DFT results

Compound  Symmetry  Case  Functional  Remark  Si-29 contact hyperfine constant [MHz]  Anisotropic part b of the silicon-29 hyperfine interaction (where A∥ = a + 2b) [MHz]
4H-SiC  P63mc  Be on Si's site next to Ga on Si's site, 4H polytype, charge 0, spin 1/2, on the hexagonal site of Si and the hexagonal site of Si, about C1 symmetry, nucleus: Si with 4 C at 1.85 to 1.91 Å, 1.85 Å from the atom with the most spin  DFT-HSE06  not fully relaxed; probably depends on the cell's size; the isotropic part lacks core polarization  14.6  -0.83
diamond cubic Si  Fd-3m  Au on Si's site next to interstitial Li, charge 0, spin 1, about C3v symmetry, nucleus: Si with 4 Si at 2.36 Å, 5.95 Å from the atom with the most spin, mean of 6 alike  DFT-HSE06  the ground state is unsure; the isotropic part lacks core polarization  -10.9  -2.21